DFT results

When orthorhombic CaIrIn4 (Pmma) is calculated with PET-MAD-S 1.6 (machine-learned potential), the volume is 23.2 Å³/atom.

We ran DFT-r2SCAN on a neutral Cd vacancy (site 1 of 3) in Mg2Cd3Se2Te3 (Imm2) (30-atom cell) (remark: doubtful: the moment doesn't fit the electron count, so bands are partly filled on this k-mesh) and found that its net spin moment of the cell is 1.51 μB and its largest spin moment on one atom is 0.293 μB.